Calculated properties

GGA-PBEsol gives the (11-20) surface plane of vanadium gallium carbide (V2GaC) in R3m (8.7 Å thin film) a ⟨d_NN⟩ of 2.119 angstrom, a vertical distance between the film's topmost and bottommost nuclei of 7.376 angstrom and a shortest interatomic distance of 1.879 angstrom.

HSE predicts that the (100) surface of Al6AsSb5 in C2 (12.9 Å film) has a surface energy of 0.62 J/m².

HSE gives the (010) surface plane of scandium telluride (Sc2Te3) in Immm (8.7 Å thin film) a conduction band minimum below the vacuum level of 4.09 eV.

r²SCAN gives As incorporated on the P sublattice (AsP) in strontium indium phosphide (SrIn2P2) in R-3m (1 of 14 replaced) a ΔE_sub of -0.03 eV.